DFT results

## CuCrP₂S₆ [P2₁/c, No. 14], T = 600 K
r2SCAN+rVV10 results
cubic force at classical thermal amplitudes (% of harmonic): 23
four-phonon scattering as a percentage of all scattering of heat-carrying phonons: 24
Wigner coherence term as a percentage of total κL: 10

## stillwellite-type LaSiBO₅ [P3₁, No. 144], n-type carriers
r2SCAN with spin–orbit coupling results
remark: The electrons are so heavy that they may hop rather than move in bands, which the calculation assumes
max. power factor/τ (T = 300 K): 0.95 ×10¹⁰ W/(m K² s)
max. power factor/τ (T = 600 K): 0.76 ×10¹⁰ W/(m K² s)
max. power factor/τ (T = 900 K): 0.62 ×10¹⁰ W/(m K² s)